First-principles data

Crystal & Space group & Case & Functional & Atomic volume [Å³/atom] \\
\hline
ordered Ga0.5Al0.5P & P-4m2 & - & GFN1-xTB (tight binding) & 21.9 \\
Pt3 Sn2 Zn3 & P-6m2 & +3% biaxial strain in the (0001) plane & PBEsol & 17.0 \\
Al5 Co1 Cu1 & Cm & +1% biaxial strain in the (010) plane & PBEsol & 14.2 \\
In1 O8 Si2 V1 & I-4m2 & - & PBE & 10.4 \\